GGA-PBEsol run on Hf4AuHgC2 [P-6m2] finished: average volume per atom = 16 Å^3/atom
GLLB-SC run on Mg3Cd3S4Se2 [P3m1], +3% biaxial strain in the (0001) plane, other dimensions held finished: reciprocal of the direction-averaged inverse hole effective mass = 0.580 mₑ
HSEsol run on PuIn₂ [Cmmm], +2.25% biaxial strain in the (100) plane, other dimensions held (remark: not the ground state) finished: magnetic moment per atom = 0.0 μB per atom
revTPSS run on stannite copper cobalt tin selenide finished: magnetic moment per atom = 0.4 μB per atom
SCAN run on PdS [P63/mmc] (remark: doubtful) finished: mean magnitude of the group velocity on the Fermi surface = 3.691 10⁵ m/s
HSE12 run on beta-acetonitrile (methyl cyanide), at 3 GPa finished: calculated band gap = 8.0 eV
PET-MAD-S 1.6 (machine-learned potential) run on Sc₅InN₆ [P4/mmm], -3% biaxial strain in the (001) plane finished: average volume per atom = 11 Å^3/atom
GGA-PBEsol run on beta-cristobalite silicon(IV) oxide [I4̄2d], +2.4% biaxial strain in the (100) plane, other dimensions held finished: electron band mass = 0.55 mₑ [observed: SiO2 (amorphous): electron mass = 0.5 m_e (film, tunnelling effective mass, thermally grown thin oxide, Fowler-Nordheim tunnelling)]